Simulation summary

Compound  Space group  Case  Functional  Result
In2Ir2Ca  I4/mmm  relaxed from Fmmm  PBEsol  a 4.383 Å; c-axis lattice parameter 11.05 Å; calculated density 10.23 g cm⁻³; mean nearest-neighbour distance 2.702 Å; smallest separation between any iridium atom and another atom 2.403 Å
TaSrO3  I4/mcm  +1% uniaxial strain parallel to [110]  r2SCAN  a 5.724 Å; c-axis lattice parameter 8.069 Å; calculated density 7.953 g cm⁻³; mean nearest-neighbour distance 2.171 Å; shortest O–neighbor distance in the first coordination shell 2.017 Å; longest center-to-vertex distance in the O coordination polyhedron 2.039 Å